HfTiGe2O8 (Immm), neutral O monovacancy (V(O)) (next to 1 Ge, 1 Hf and 1 Ti), simulation box of 36 atoms by DFT-r2SCAN → computed largest energy gap near the Fermi level 1.675 eV, computed energy separation between the highest filled and lowest empty states 1.675 eV
wurtzite AlN, substitutional Sn impurity at the Al site (Sn(Al)), 1/18 substitution by DFT-PBE → computed largest energy gap near the Fermi level 2.946 eV, computed energy separation between the highest filled and lowest empty states 0.000 eV; vs lab value: undoped AlN (P63mc): band gap 6.0 eV (direct)
ScGaAl2N4 (Pm), Zn substituting for Ga, 1 in 4 by DFT-HSE06 → computed largest energy gap near the Fermi level 3.502 eV, computed energy separation between the highest filled and lowest empty states 0.586 eV, total spin moment ms of the cell 1 Bohr magnetons, largest on-site spin moment 0.220 Bohr magnetons
BaLaGaO4 (P212121), Ge substituting for Ga, 1 in 4 by HSE06@PBE → computed largest energy gap near the Fermi level 2.720 eV, computed energy separation between the highest filled and lowest empty states 1.233 eV, total spin moment ms of the cell 1 Bohr magnetons, largest on-site spin moment 0.145 Bohr magnetons